DFT results

[TASK] indium vacancy near the interface between Al2O3 and As-terminated In0.5Ga0.5As(001), interface 2 (lower, As-terminated In0.5Ga0.5As (001) vs Al2O3), 5.4 Å into In0.5Ga0.5As, site with 4 As bonds (remark: one site in one model; a metastable level in HSE06; the same calculation in HSE06 missed its lab check): (-2/-3) charge transition level above the VBM of In0.5Ga0.5As = 0.74 eV